First-principles data

1. Ca3Ta2O8 (C2/m), on the lattice of Ca3V2O8: DFT (r2SCAN) lowest zone-center optical phonon frequency (negative if imaginary) -108.6 cm⁻¹, one-third of the trace of the high-frequency dielectric tensor 3.594, mean long-wavelength refractive index 1.896
2. MnAlSn intermetallic (#107): hybrid DFT (HSE06) (remark: doubtful: the cells may be in different spin or electronic states, so their differences needn't come from the stated change) E$_{form}$ 0.6 eV atom⁻¹
3. Al3AsSb2 (I-4m2), +1.5% uniaxial strain along [001]: RS-DDH computed lowest direct bandgap 1.420 eV
4. Pd2AsTe (P-6m2): PBEsol+DMFT maximum dynamically screened moment of a d shell in the paramagnetic state 0.025 μB, maximum instantaneous local moment of a d shell 0.781 μB, m*/m$_{band}$ 1.030
5. ordered Hf$_{0.5}$Zr$_{0.5}$SnS$_{4}$ (#8): vdW-DF3-opt1 V/N 23 Å3/atom
6. zinc hafnium oxide (ZnHfO$_{3}$) (#148): DFT (PBEsol) (remark: without LO-TO splitting) ω$_{max}$(Γ) 655 cm⁻¹
7. ordered Sr$_{0.5}$Ca$_{0.5}$ClBr (#2): DFT (PBEsol) (remark: without LO-TO splitting) ω$_{max}$(Γ) 220 cm⁻¹
8. Al$_{2}$Bi$_{3}$In$_{3}$P$_{2}$ (#160): DFT (r2SCAN) crystal density 5.899 g/cm³, average distance from each atom to its closest neighbor 2.661 angstrom, unit cell dimension a 4.403 angstrom, unit cell dimension c 54.70 angstrom, ⟨d$_{NN}$⟩ (Bi site, 4-fold coordination) 2.787 angstrom
9. CdP$_{2}$Sn chalcopyrite, strained +1.5% in shear between [110] and [001]: hybrid DFT (HSE06) computed band gap 1.1 eV; vs experimental value: unstrained CdP2Sn (chalcopyrite, I-42d): band gap = 1.17 eV (direct, lowest interband transition A)
10. potassium hafnium hydride (K$_{2}$HfH$_{6}$) (#189), +1.5% (0001) biaxial strain: DFT (r2SCAN) unit cell dimension a 6.412 angstrom, unit cell dimension c 3.249 angstrom, crystal density 3.771 g/cm³, average distance from each atom to its closest neighbor 2.152 angstrom, shortest K–neighbor distance in the first coordination shell 2.689 angstrom, largest K–ligand distance in the first coordination shell 2.761 angstrom
11. RbIn2TlSe4 (P-6m2): MS2 V/N 28 Å3/atom
12. gurimite (Ba$_{3}$O$_{8}$V$_{2}$), -1.5% (0001) biaxial strain: BLYP total energy per atom referenced to zero strain 2.960 meV atom⁻¹, average in-plane stress (σ$_{xx}$ + σ$_{yy}$)/2 (tensile > 0) -1.651 GPa
13. Ca3Fe2CuO6 (C2/m): DFT (LDA) total magnetic moment per atom 0.5 μB per atom
14. As$_{3}$SSc$_{4}$ (#65): PET-MAD-S 1.6 (machine-learned potential) (remark: without LO-TO splitting) ω$_{max}$(Γ) 260 cm⁻¹
15. Hf3Te2 (I4/mmm), +1.5% biaxial strain in the (001) plane: HSE06+D3(BJ) V/N 23 Å3/atom
16. Au2AsPO8 (C2): DFT (PBEsol) m$_{e}$* 2.64 m0